Simulation summary

According to RPBE ΔSCF on r2SCAN+rVV10 geometries, a surface Ir atom (bonded to 9 Ir, and to Ru of the adsorbate; level with the adsorbate-free surface's top heavy atom; one of 4 alike) beside the adsorbed product of the step Ru(EtCp)2 → Ru(EtCp)* + EtCp* on clean (111) surface of iridium (coverage 0.98 per nm²) (remark: its lab check passed, but had no case like this; the product may have lower forms) has a binding energy of the Ir 4f7/2 photoemission line (zero at the Fermi level, calibrated using one measured line) of 60.31 eV and an Ir 4f7/2 chemical shift referenced to the substrate's own Ir 4f7/2 line of -0.50 eV.